DFT results

HSE06 run on triclinic In₄AgCuAu (P1) (remark: doubtful: it includes the strain energy of another functional's geometry) finished: E_mix (ref. AuAg₂In₄ and AuCu₂In₄, both C2/m) = 11.72 meV/atom